DFT results

| Compound | Symmetry | Functional | Compression modulus [GPa] |
|---|---|---|---|
| trigonal SrMgRh₂Ge₂ | P3̄m1 | PET-OMat-S (machine-learned potential) | 75 |